Q: What does r²SCAN+rVV10 give for the reaction Hf(CH3)2* + 2 F* → Hf vacancy + HfF2(CH3)2(g) at a top Hf atom (originally bonded to 6 F) on amorphous HfF4 model (periodic surface cell, 1.39 nm² in area) (remark: not checked against measurements; one site of one small amorphous model)?
A: The desorption energy of the volatile etch product is 2.86 eV.

Q: What does r²SCAN give for NiSi (Pnma, #62) (remark: not checked against measurements)?
A: The bulk ballistic conductance per unit area along [010] at 300 K is 0.566 ×10¹⁵ S/m².

Task: estimate the a collision-limit estimate on ωB97M(2)//PBE0-D3(BJ) result for the gas-phase reaction CoCl(CO)4 → Co(CO)4 + Cl (remark: not checked against measurements; a ground state's spin is unsure).
Answer: common logarithm of an upper bound on the high-pressure-limit rate constant in s⁻¹ at 200 °C -10.5, common logarithm of an upper bound on the high-pressure-limit rate constant in s⁻¹ at 300 °C -5.7 and common logarithm of an upper bound on the high-pressure-limit rate constant in s⁻¹ at 400 °C -2.3

Q: What does B2GP-PLYP-D3(BJ)//ωB97X-D3(BJ) give for the gas-phase dissociative electron attachment e⁻ + SnCl2(PMe3) → SnCl2⁻ + PMe3 (remark: not checked against measurements)?
A: The 0 K thermochemical threshold energy is -0.36 eV.